[r2SCAN ΔSCF on r2SCAN+rVV10 geometries] pristine NiSi(010) in the Pnma setting with b as the smallest lattice parameter, surface Si atom (bonded to 4 Ni and Si, and to C of the adsorbate; 0.2 Å above the adsorbate-free surface's top heavy atom) beside reacted Pt(MeCp)Me3 (split into C8H13Pt (on Si) and CH3 (on Si)), coverage 0.89 per nm² (remark: its lab check passed, but had no case like this; the thin slab distorts; the surface is metastable, as it has a lower form; other products may be lower): Si 2p3/2 core-level binding energy (CLBE, Fermi-level reference, aligned to one measured peak) = 99.25 eV, XPS chemical shift of Si 2p3/2 from the substrate component = -0.32 eV, initial-state Si 2p3/2 chemical shift referenced to the substrate signal = -0.43 eV, core-hole screening contribution to the Si 2p3/2 BE shift relative to the substrate signal = 0.11 eV
[PBEsol ΔSCF on r2SCAN+rVV10 geometries] Si(100)-(2×1), with one Cl on each dimer atom, surface Si atom (bonded to 3 Si, and to N of the adsorbate; 2.0 Å below the adsorbate-free surface's top heavy atom) beside intact adsorbed imidazole, coverage 0.85 per nm² (remark: a bond of the surface opens): Si 2p3/2 binding energy (referenced to the vacuum level of the adsorbate-free surface, calibrated to one measured line) = 105.94 eV, XPS chemical shift of Si 2p3/2 from the substrate component = 0.93 eV
[HSE06 ΔSCF on r2SCAN+rVV10 geometries] α-cristobalite SiO2(101) with 4.9 single silanols per nm², Si atom (in a molecule with no bond to the surface; bonded to N and 3 C; one of 2 alike) of intact adsorbed SiMe3(NHSiMe3), coverage 0.61 per nm² (remark: its lab check passed, but had no case like this): Si 2p3/2 binding energy (referenced to the vacuum level of the adsorbate-free surface, calibrated to one measured line) = 105.99 eV, XPS chemical shift of Si 2p3/2 from the substrate component = -2.70 eV
[PBEsol ΔSCF on r2SCAN+rVV10 geometries] Si-terminated bare CoSi2(111) surface (outermost trilayer Si-Co-Si), surface Si atom (bonded to 4 Co and 2 Si, and to O of the adsorbate; 1.3 Å below the adsorbate-free surface's top heavy atom; one of 2 alike) beside reacted O2 (split into 2 × O (on Si)), coverage 0.91 per nm² (remark: its lab check passed, but had no case like this; other products may be lower): Si 2p3/2 core-level binding energy (CLBE, Fermi-level reference, aligned to one measured peak) = 100.20 eV, XPS chemical shift of Si 2p3/2 from the substrate component = 0.63 eV
[HSE06 ΔSCF on r2SCAN+rVV10 geometries] β-Si3N4(0001) surface with 6.0 NH2 and 6.0 NH groups per nm², Si atom (in H4NSi; bonded to 2 H and N, and to N of the surface) of the adsorbed product of the step N-SiH2I* + NH3 → N-SiH2(NH2)* + HI (earlier: SiH2I2 binds at N-H and loses I as HI), coverage 0.67 per nm² (remark: its lab check passed, but had no case like this; the product may have lower forms): Si 2p3/2 binding energy (referenced to the vacuum level of the adsorbate-free surface, calibrated to one measured line) = 105.41 eV, XPS chemical shift of Si 2p3/2 from the substrate component = 0.73 eV
[PBEsol ΔSCF on r2SCAN+rVV10 geometries] TaN(100) (cubic, clean, distorted), Si atom (in H4NSi2; bonded to H and N, and to 2 N of the surface) of reacted trisilylamine (split into SiH2 (on N and Ta), 3 × H (on Ta) and H4NSi2 (on N and Ta)), coverage 0.65 per nm² (remark: its lab check passed, but had no case like this; the thin slab distorts; the surface is metastable, as it has a lower form; the slab is probably too thin, so it may be 0.4 eV off; other products may be lower): Si 2p3/2 core-level binding energy (CLBE, Fermi-level reference, aligned to one measured peak) = 101.24 eV
[r2SCAN ΔSCF on r2SCAN+rVV10 geometries] clean (110) surface of tungsten, Si atom (in H7NSi3; bonded to 3 H and N, and to 2 W of the surface) of reacted trisilylamine (split into H8NSi3 (on W) and H (on W)), coverage 0.88 per nm² (remark: its lab check passed, but had no case like this; other products may be lower): Si 2p3/2 core-level binding energy (CLBE, Fermi-level reference, aligned to one measured peak) = 100.50 eV
[RPBE ΔSCF on r2SCAN+rVV10 geometries] clean C54 TiSi2(001) surface, Si atom (bonded to 3 Cl and Si, and to Si of the surface) of intact adsorbed Si2Cl6, coverage 0.64 per nm² (remark: its lab check passed, but had no case like this; the thin slab distorts; the surface is metastable, as it has a lower form; partly dissociated, with a bond stretched by over 18%; at best metastable, as a reacted form is lower; a bond of the surface opens): Si 2p3/2 core-level binding energy (CLBE, Fermi-level reference, aligned to one measured peak) = 101.24 eV, XPS chemical shift of Si 2p3/2 from the substrate component = 2.16 eV
[PBEsol ΔSCF on r2SCAN+rVV10 geometries] O-covered Mo(110) (0.50 ML, threefold sites, 2×1), Si atom (in C3H9Si; bonded to 3 C, and to O of the surface) of the adsorbed product of the step SiMe3(NMe2) → SiMe3* + NMe2*, coverage 0.89 per nm² (remark: its lab check passed, but had no case like this; the product may have lower forms): Si 2p3/2 core-level binding energy (CLBE, Fermi-level reference, aligned to one measured peak) = 100.97 eV